Simulation summary

DFT-PBEsol run on HfZrO4 [Pc], -1% biaxial strain in the (100) plane finished: mean electron effective mass = 1.64 electron masses
DFT-PBE run on In2AlP3 [#156], +1.6% uniaxial strain along [0001], other dimensions held finished: mean electron effective mass = 0.09 electron masses
PBEsol+D3 run on ordered Mg0.5Zn0.5Cl2 [#12], +0.8% biaxial strain in the (100) plane finished: mean electron effective mass = 0.41 electron masses
rev-vdW-DF2 run on GaB3N3P [Pmm2], at 2 GPa (remark: doubtful) finished: mean electron effective mass = 0.56 electron masses
DFT-PBE run on InAlN2 [P3m1] finished: mean electron effective mass = 0.16 electron masses
DFT (LDA) run on ordered In0.25Ga0.75Se0.5S0.5 [#156], +2% uniaxial strain along [11-20] finished: mean electron effective mass = 0.11 electron masses
DFT (LDA) run on CsNbWO6 [#74], +4.5% biaxial strain in the (100) plane finished: mean electron effective mass = 0.79 electron masses
DFT-PBEsol run on Li2SrNb2O7 [#63], -1.5% uniaxial strain along [010] finished: mean electron effective mass = 0.45 electron masses
PBE+D3 run on Zn2SeTe [P3m1] finished: mean electron effective mass = 0.09 electron masses
WC run on YAlO3 [#155] finished: mean electron effective mass = 0.49 electron masses
DFT-PBEsol run on LiAg3Cl4 [#12], +3% biaxial strain in the (001) plane, other dimensions held finished: mean electron effective mass = 0.30 electron masses
AM05 run on ordered BaZr0.5Ti0.5O3 [#25], -2.25% biaxial strain in the (001) plane finished: mean electron effective mass = 0.68 electron masses